Calculated properties

AuBaSb2 (space group P21/m) was studied in DFT-r2SCAN, where its mass per unit volume equals 7.59 g cm⁻³, its energy above the convex hull of competing phases equals 115 meV/atom, its cohesive energy equals 3.33 eV per atom and its density of states at the Fermi level equals 0.32 per eV per atom. Within DFT-PBE, CeTi3N5 (space group Cmcm) is found to have a mass per unit volume of 5.97 g cm⁻³, an energy above the convex hull of competing phases of -11 meV/atom, a cohesive energy of 6.68 eV per atom and a density of states at the Fermi level of 0.37 per eV per atom. Within DFT-r2SCAN, Ga2Cd4Pt3 (space group I4/mmm) is found to have a mass per unit volume of 10.75 g cm⁻³, an energy above the convex hull of competing phases of 51 meV/atom, a cohesive energy of 3.43 eV per atom and a density of states at the Fermi level of 0.38 per eV per atom. Within DFT-r2SCAN, IrO2F2 (space group Fdd2) is found to have a mass per unit volume of 7.37 g cm⁻³, an energy above the convex hull of competing phases of 29 meV/atom, a cohesive energy of 4.03 eV per atom and a density of states at the Fermi level of 0.26 per eV per atom.